crystal & space group & functional & result \\
\hline
Ti3V3Ga2 & Pmm2 & DFT-r2SCAN & largest magnetic moment from the spin density integrated over an atomic sphere 1.57 Bohr magnetons \\
TaMnPt6 & P4/mmm & DFT-r2SCAN & on-site magnetic moment m_Ta 0.03 Bohr magnetons; on-site magnetic moment m_Mn 4.25 Bohr magnetons \\
Cu$_{2}$PbNaCl$_{6}$ & #1 & r2SCAN+rVV10 & formation energy from the elements -1.20 eV per atom \\
C$_{10}$H$_{17}$AuCuN$_{6}$O & #2 & r2SCAN+rVV10 & minimum O–H interatomic distance 0.97 Å; minimum C–H interatomic distance 1.09 Å; minimum C–N interatomic distance 1.16 Å; minimum Cu–O interatomic distance 1.94 Å; minimum Au–C interatomic distance 1.99 Å \\
Pu$_{3}$I$_{7}$Br & #156 & r2SCAN+rVV10 & minimum Pu–Br interatomic distance 2.99 Å; minimum Pu–I interatomic distance 3.11 Å \\
Al$_{2}$MnAsO$_{8}$ & #65 & r2SCAN+U & ω$_{p}$ 1.53 eV; root-mean-square Fermi velocity 1.84 ×10⁵ m/s; product of electrical resistivity ρ and carrier mean free path λ 40.6 ×10⁻¹⁶ Ω m²; lowest plasma frequency ω$_{p}$ 1.06 eV; maximum plasma frequency 1.96 eV; resistivity–mean free path product along the best axis 25.9 ×10⁻¹⁶ Ω m² \\
VNa$_{2}$PN$_{4}$ & #82 & r2SCAN shifted to the HSE06 gap & n$_{o}$(589 nm) 2.52; refractive index n in the crystallographic c direction at λ = 589 nm 2.48 \\
V4Cr2Ga & R-3m & DFT-r2SCAN & ρλ product along the least favorable axis 20.8 ×10⁻¹⁶ Ω m² \\
SrCl$_{6}$F$_{2}$ & #2 & r2SCAN+rVV10 & hole effective mass along [010] 0.30 mₑ; hole effective mass at 11° from the normal to the bc plane 10 mₑ; effective mass of holes along c* 41 mₑ \\
CuHf$_{4}$Si$_{3}$ & #25 & DFT-r2SCAN & ε″ (interband, 0.5 eV) 44; ε″ (interband, 0.75 eV) 23; ε″ (interband, 1 eV) 27; ε″ (interband, 1.25 eV) 25; ε″ (interband, 1.5 eV) 21; ε″ (interband, 2 eV) 19 \\
Ti2TaRu & P4/mmm & DFT-r2SCAN & N(E$_{F}$) with SOC 0.88 per eV per atom; E$_{coh}$ with spin-orbit coupling 6.13 eV per atom \\
C10H18O6 & P21/c & r2SCAN+rVV10 & formation energy from the elements -0.48 eV per atom \\
In$_{3}$CuBa & #107 & DFT-r2SCAN & occupation n_5p per In atom 2.3; centre of gravity of the occupied In 5p states with respect to the Fermi energy -2.46 eV \\
Cr$_{2}$Ba$_{2}$CsF$_{11}$ & #139 & r2SCAN+U & size of the Ba NMR quadrupolar coupling C$_{Q}$ 8.06 MHz; highest Ba NQR frequency 4.03 MHz; electric field gradient (EFG) V$_{zz}$ at chromium nuclei 1.09 ×10²¹ V/m²; Cr-site field-gradient asymmetry parameter 0.00; size of the Cr NMR quadrupolar coupling C$_{Q}$ 3.95 MHz; highest Cr NQR frequency 1.98 MHz \\
Pt$_{6}$Ni$_{2}$Nb & #12 & DFT-r2SCAN & log-log slope of magnetic moment versus volume 4.06; bulk modulus 243 GPa \\
BiAuMg$_{2}$ & #123 & DFT-HSE06 & calculated fundamental gap including spin–orbit effects 0.00 eV \\